DFT results

| compound | symmetry | method | states at Fermi level with spin-orbit coupling [per eV per atom] | cohesive energy with spin-orbit coupling [eV/atom] |
|---|---|---|---|---|
| Fe2Ir | #12 | r2SCAN meta-GGA | 0.66 | 5.30 |